DFT results

| Crystal | System | Method | Remark | Result |
|---|---|---|---|---|
| vacuum-separated HfO2 (100) slab containing 12 cation planes and constructed from the tetragonal structure (space group P42/nmc) | clean slab, indexed to a 3.6 × 3.6 × 5.2 Å bulk cell | r²SCAN+rVV10 | not checked against measurements; it may have no barrier to the lower form; only metastable | mean bond length in cation layer 7 (counted from the face with the higher vacuum level) 2.143 Å; mean bond length in cation layer 8 (counted from the face with the higher vacuum level) 2.118 Å; mean bond length in cation layer 9 (counted from the face with the higher vacuum level) 2.132 Å; mean bond length in cation layer 10 (counted from the face with the higher vacuum level) 2.103 Å; mean bond length in cation layer 11 (counted from the face with the higher vacuum level) 2.129 Å; mean bond length in cation layer 12 (counted from the face with the higher vacuum level) 2.102 Å |
| slab model of the orthorhombic Pca21 Hf0.5Zr0.5O2 (111) surface (free-standing, 8 cation layers) | spontaneous polarization along c, Hf/Zr/Hf/Zr plane sequence, 1 OH⁻/45 Å² added to the + face, 1 H⁺/45 Å² to the − face | r²SCAN+rVV10 | not checked against measurements | mean bond length in cation layer 7 (counted from the polarization's positive face) 2.139 Å; mean bond length in cation layer 8 (counted from the polarization's positive face) 2.119 Å |
| a free-standing (011) film of 8 cation layers cut from antipolar orthorhombic (Pbca) ZrO2 | indexed on a 10.1 × 5.3 × 5.1 Å cell, with 3 H2O taken up on each face per 74 Å² cell | r²SCAN+rVV10 | not checked against measurements; sensitive to the arrangement of H | mean bond length in cation layer 7 (counted from the face with the higher vacuum level) 2.151 Å; mean bond length in cation layer 8 (counted from the face with the higher vacuum level) 2.103 Å |